Computed values

[r²SCAN] fcc-Ir(001)/C/fcc-Ir(001) with an interfacial C areal density of 6.8 nm⁻², stack order bottom → top, close-packed rows ∥ (remark: an idealized interface): mean Bader charge of the interlayer's C atoms = -0.28 e, shortest C-Ir distance = 2.05 Å
[ωB97M-V//ωB97X-D3(BJ)] removal of one chlorine atom from an isolated TaCl(NH2) molecule to leave Ta(NH2) (remark: not checked against measurements; a ground state's spin is unsure; spin-contaminated): bond dissociation energy at 0 K = 5.02 eV
[ωB97M-V//ωB97X-D3(BJ)] gas-phase electron-impact dissociative ionization SiFClBr2 + e⁻ → F⁺ + SiClBr2 + 2e⁻ (remark: not checked against measurements): thermochemical threshold energy at 0 K = 23.92 eV
[HSE06] ferroelectric LiTaO3 in R3c, Sn on Ta's site, with the pure elements as reservoirs (remark: a hybrid suits this metal reservoir poorly; not checked against measurements): formation energy with Fermi level in mid gap = 5.54 eV, most stable charge with Fermi level in mid gap = -1 e, formation energy with Fermi level at valence band top (charge +3) = 4.05 eV, formation energy with Fermi level at valence band top (charge -1) = 8.29 eV